Computed values

At the PBEsol against the same mixture relaxed again level, TiGeSi (space group Cmcm) (compare: mixture) shows an energy above the competing phase assemblage at the GGA-PBEsol level of -23 meV atom⁻¹.

At the PBEsol against the same mixture relaxed again level, CCr3Nb3 (space group Fd-3m, #227) (compare: mixture) shows an energy above the competing phase assemblage at the GGA-PBEsol level of 19 meV atom⁻¹.

At the PBEsol against the same mixture relaxed again level, Al3Pa4 (space group P6/mmm, #191) (compare: mixture) shows an energy above the competing phase assemblage at the GGA-PBEsol level of 51 meV atom⁻¹.

According to PBEsol against the same mixture relaxed again, PbTe3 (space group P4/mmm, #123) (compare: mixture) has an energy above the competing phase assemblage at the GGA-PBEsol level of 39 meV atom⁻¹.

At the PBEsol against the same mixture relaxed again level, Ca2O7Si2Zn (space group P-42_1m, #113) (compare: mixture) shows an energy above the competing phase assemblage at the GGA-PBEsol level of 12 meV atom⁻¹.

According to PBEsol against the same mixture relaxed again, Heusler Au2InSc (compare: mixture) has an energy above the competing phase assemblage at the GGA-PBEsol level of 2 meV atom⁻¹.

According to PBEsol against the same mixture relaxed again, Cu2HgS2Se2Sn (space group C2, #5) (compare: mixture) has an energy above the competing phase assemblage at the GGA-PBEsol level of 8 meV atom⁻¹.

At the PBEsol against the same mixture relaxed again level, NaTa3N5 (space group Cmcm) (compare: mixture) shows an energy above the competing phase assemblage at the GGA-PBEsol level of 33 meV atom⁻¹.

At the PBEsol against the same mixture relaxed again level, SiW (space group P4/nmm, #129) (compare: mixture) shows an energy above the competing phase assemblage at the GGA-PBEsol level of -3 meV atom⁻¹.